Calculated properties

transition-state theory on r²SCAN+rVV10 run on amorphous Si₂N₂O surface terminated with 1.7 NH₂, 3.4 OH and 3.4 NH groups per nm², reaction O-H* + Hf(NMe2)4 → O-Hf(NMe2)3* + HNMe2 (with further changes of bonds; Hf(NMe2)4 = tetrakis(dimethylamido)hafnium), 1.18 nm² supercell, gas pressure 10 Pa (remark: this method missed its lab check on sticking probabilities; crowded by its periodic images; its edge-sharing tetrahedra may be unusually reactive; one patch of a glass that a learned potential made; other bonds change too; the adsorbed molecule has a nearly broken bond; the slab has a lower form; with estimated vibrations) finished: log10 of the net rate per site in s⁻¹, ignoring competing reactions (150 °C) = 4.1, log10 of the net rate per site in s⁻¹, ignoring competing reactions (250 °C) = 3.0, log10 of the net rate per site in s⁻¹, ignoring competing reactions (350 °C) = 1.0, log10 of the net rate per site in s⁻¹, ignoring competing reactions (450 °C) = -0.4
DFT-PBEsol run on Rh self-diffusion along the coherent interface of Rh(111) with Ru(0001), domain matching at 1:1 surface unit cells, 0° twist, Ru carrying strains of -0.6% and -0.6% (remark: the same calculation in r2SCAN missed its lab check; an idealized interface) finished: formation energy of the Rh vacancy = 2.02 eV, formation energy of the Rh self-interstitial = 7.02 eV
RPBE//rev-vdW-DF2 run on NiI₂_ad → NiI_ad + I_ad on δ-Ni₂Si (100) (Ni-terminated, axes b < a < c) (remark: this method puts whole depositions too far uphill) finished: reaction energy (each species adsorbed separately) = -0.30 eV
harmonic transition-state theory on rev-vdW-DF2 run on reaction Ru(CF3C(O)CC(CF3)O)(hfac)(CO)2* → Ru(hfac)(CO)2* + CF3C(O)CC(CF3)O* on Ru(0001), hfac: hexafluoroacetylacetonate (remark: this method missed its lab check on barriers; close to its periodic image, so may depend on the cell's size) finished: log10 of the forward rate constant in s⁻¹ (200 °C) = 3.2, log10 of the forward rate constant in s⁻¹ (300 °C) = 4.9, log10 of the forward rate constant in s⁻¹ (400 °C) = 6.0, log10 of the backward rate constant in s⁻¹ (300 °C, per site at unit coverages) = -1.4
transition-state theory on PBE0-D3(BJ) run on gas-phase reaction CoF2 + SiH4 → CoHF + SiH3F (remark: not checked against measurements; oxidative addition wasn't searched) finished: log10 of the rate per molecule in s⁻¹ under 100 Pa of the co-reactant (200 °C) = 2.1, log10 of the rate per molecule in s⁻¹ under 100 Pa of the co-reactant (300 °C) = 2.4, log10 of the rate per molecule in s⁻¹ under 100 Pa of the co-reactant (400 °C) = 2.7
HSE06-D3//r²SCAN+rVV10 run on SiH₂I₂/m-ZrO₂(1̄11) (clean surface), molecular adsorbate, areal density 0.75 nm⁻² (remark: not checked against measurements; partly dissociated, with a bond stretched by over 18%; at best metastable, as a reacted form is lower in r2SCAN+rVV10) finished: adsorption energy (negative if bound) = -2.39 eV
r²SCAN+rVV10//rev-vdW-DF2 run on SiH₂* on Si-terminated TaSi₂(101̄2) (remark: the same calculation in rev-vdW-DF2 missed its lab check) finished: formation energy (against SiH4(g) and H2(g)) = -0.90 eV
r²SCAN+rVV10 run on hydroxylated MgO(111) substrate with 13.1 × 10¹⁴ bridging OH groups/cm², surface O atom (bonded to H and 3 Mg, and to Al of the adsorbate; donating an H bond to O; 0.3 Å above the adsorbate-free surface's top heavy atom) beside intact adsorbed AlMe3, areal coverage of 1.09 per square nanometer finished: bond length O-H = 0.98 Å, shortest bond length O-Mg = 2.20 Å, longest bond length O-Mg = 2.32 Å, bond length O-Al (to the adsorbate) = 1.90 Å, hydrogen-bond length from H to its acceptor (donated to O) = 1.97 Å
HSE06 ΔSCF on r²SCAN+rVV10 geometries run on hydroxylated α-Al2O3(0001), with 15.3 bridging OH per nm², Si atom (in C4H12NSi; bonded to N and 2 C, and to O of the surface) of the adsorbed product of the step O-H* + SiMe2(NMe2)2 → O-SiMe2(NMe2)* + HNMe2, coverage 0.73 per nm² (remark: its lab check passed, but had no case like this; the product may have lower forms) finished: core-level Si 2p3/2 binding energy (from the vacuum level of the adsorbate-free surface, calibrated to one measured line) = 105.41 eV
r²SCAN+rVV10 run on fluorinated w-ZnO(0001) (5.6 bridging F nm⁻²) after O → 2 F substitution at 0.9 O sites nm⁻², surface unit cell of 1.08 nm² (remark: a rebuilt layer, which a real surface needn't reach; the polar slab has an unscreened field) finished: mean Bader charge before the modification (surface Zn bonded to 1 F of the added atoms) = 1.33 e, mean Bader charge after the modification (surface Zn bonded to 1 F of the added atoms) = 1.38 e, mean length of the intact back bonds to F, O before the modification (surface Zn bonded to 1 F of the added atoms) = 2.019 Å, mean length of the intact back bonds to F, O after the modification (surface Zn bonded to 1 F of the added atoms) = 2.018 Å
HSE06 on r²SCAN geometries run on amorphous InGaZnO4 of low density (5.53 g/cm³), O vacancy holding one H (charge 0; as H on metal; the missing O was bonded to 4 In; nearest metals In at 2.1 Å, In at 2.2 Å, In at 2.6 Å, In at 2.7 Å and Ga at 3.6 Å) (remark: not checked against measurements; a learned potential made the glass; this form is never the stable one in HSE06) finished: standard deviation of the whole ESR pattern from In, Ga and H hyperfine splittings = 302.3 mT, standard deviation of the whole ESR pattern from In, Ga and H hyperfine splittings (without the nucleus that adds most) = 66.7 mT, participation ratio of the spin (as a share of a cell of about 170 atoms) = 0.038
r²SCAN+rVV10 run on t-phase ZrO₂ (P42/nmc) with 3.12% Mg (cation-site basis) and 1.56% compensating O vacancies (O-site basis), in-plane lattice fixed to the polar phase's (001) plane at -3% biaxial strain, most stable orientation of this phase, one Zr₃₁MgO₆₃ special quasirandom structure finished: mean Born effective charge of Mg = 2.32 e, mean Born effective charge of Zr = 5.42 e, mean Born effective charge of O = -2.70 e
a collision-limit estimate on PBE0-D3(BJ) run on gas-phase reaction SnBr3 → SnBr2 + Br (remark: not checked against measurements) finished: log10 of an upper bound on the high-pressure rate constant in s⁻¹ (200 °C) = -0.3, log10 of an upper bound on the high-pressure rate constant in s⁻¹ (300 °C) = 2.7, log10 of an upper bound on the high-pressure rate constant in s⁻¹ (400 °C) = 4.7
dielectric-dependent range-separated hybrid r²SCAN run on an adatom of Cr on free-standing monolayer h-BN (remark: the electrons may not be bound; the conduction band edge is a weakly bound state; such values missed their lab check) finished: transition level below conduction band (0/-1) = 0.64 eV
ωB97M-V//ωB97X-D3(BJ) run on the gas-phase dissociative electron attachment e⁻ + CuCp(PMe3) → Cu(PMe3) + Cp⁻ (remark: not checked against measurements) finished: thermochemical threshold energy at 0 K = 1.94 eV
harmonic transition-state theory on r²SCAN+rVV10//rev-vdW-DF2 run on acac ligand loss from Al(N(CH₃)₂)2(acac)* to give Al(N(CH₃)₂)2* and acac* on the Al/Ni termination of NiAl(110), acac: acetylacetonate (remark: the same calculation in rev-vdW-DF2 missed its lab check on barriers; the saddle has no imaginary mode on a rigid slab; the barrier may be too low, as DFT didn't follow the whole path; the saddle is mainly another motion than the bond's breaking) finished: log10 of the forward rate constant in s⁻¹ (200 °C) = 0.4, log10 of the forward rate constant in s⁻¹ (300 °C) = 2.7, log10 of the forward rate constant in s⁻¹ (400 °C) = 4.3, log10 of the backward rate constant in s⁻¹ (300 °C, per site at unit coverages) = 6.3, log10 of the reaction probability per collision from the gas (300 °C) = 0.0